Computed values

crystal  case  theory  remark  ΔE_TS relative to the clean surface (gas-phase reference for both) [eV]
H2 dissociation (H2* → 2 H*) on Mo(110) with 12.5 preadsorbed CO per nm²  1.12 nm² of surface per periodic cell  optB88-vdW//rev-vdW-DF2  the same calculation in rev-vdW-DF2 missed its lab check on clean surfaces' barriers; it binds differently on the clean surface  1.19
reaction Ru(EtCp)2* → Ru(EtCp)* + (EtCp)* on Ru(0001) precovered with 10.1 H per nm²  1.59 nm² of surface per periodic cell  optB88-vdW//rev-vdW-DF2  the same calculation in rev-vdW-DF2 missed its lab check on clean surfaces' barriers; the search may have missed a lower arrangement of the layer; the clean surface's value is doubtful; DFT didn't follow the whole path  0.05
reaction Ir(EtCp)(cod)* → Ir(cyclo[C(CHCH3)CHCHCHCH])(cod)* + H* on Ir(111) precovered with 1.2 (EtCp) per nm²  1.61 nm² cell, cod: 1,5-cyclooctadiene  r²SCAN+rVV10//rev-vdW-DF2  the same calculation in rev-vdW-DF2 missed its lab check on clean surfaces' barriers; the barrier may be too high, as the path starts above the reactants' lowest state; it binds differently on the clean surface  0.44
reaction TiBr4* → TiBr3* + Br* on Si-terminated C54-TiSi2(111) precovered with 8.8 Br per nm²  1.36 nm² of surface per periodic cell  optB88-vdW//rev-vdW-DF2  the same calculation in rev-vdW-DF2 missed its lab check on clean surfaces' barriers; the layer has a lower arrangement that the search missed; the barrier may be too high, as the path starts above the reactants' lowest state; the surface itself rearranges; the layer rearranges into a higher form than its reference, and a lower one may exist; the search may have missed a lower arrangement of the layer; may include a further rebuilding of the surface; the layer is metastable; DFT didn't follow the whole path; it binds differently on the clean surface  2.91